crystal, space group, case, functional, remark, result
"hydroxylated α-cristobalite SiO2(101) (single silanols, 4.9 OH/nm²)", -, "C atom (in C12H29O4Zr; bonded to H, O and 2 C; C-O 1.46 Å, C-C 1.51 Å) of reacted Zr(OiPr)4 (turned into C12H29O4Zr (with H from the slab, on O)), adsorbate coverage of 0.61 per nm²", PBEsol ΔSCF on r2SCAN+rVV10 geometries, "its lab check passed, but had no case like this; other products may be lower", "core-level C 1s binding energy (from the vacuum level of the adsorbate-free surface, calibrated to one measured line) 291.96 eV"
wurtzite AlN, P63mc, "B–Y defect pair (BAl–YAl), charge 0, atom: Y with 5 N at 2.15 to 2.68 Å, part of the defect", DFT (r2SCAN), -, Bader charge of Y (ground state) 1.98 e
β-Si3N4 (0001) with surface densities of 6.0 nm⁻² for OH and 6.0 nm⁻² for NH, -, "Cl atom (bonded to Zr; accepting 2 H bonds from O; one of 4 alike) of intact adsorbed ZrCl4, adsorbate coverage of 0.67 per nm²", PBEsol ΔSCF on r2SCAN+rVV10 geometries, "not checked against measurements; the surface is metastable, as it has a lower form; a bond of the surface opens", core-level Cl 2p3/2 binding-energy shift (relative to Cl bonded to Zr in gaseous ZrCl4) -1.65 eV
bare CoSi2(111) slab whose topmost trilayer is Si–Co–Si, -, "surface Co atom (bonded to 7 Si, and to W of the adsorbate; 0.3 Å below the adsorbate-free surface's top heavy atom) beside reacted WCl6 (split into Cl5W (on Co and Si) and Cl (on Si)), adsorbate coverage of 0.91 per nm²", r2SCAN on r2SCAN+rVV10 geometries, other products may be lower, "Bader charge of Co (ground state) -1.10 e; Bader charge of Co (with the core hole, counting its charge) -0.82 e"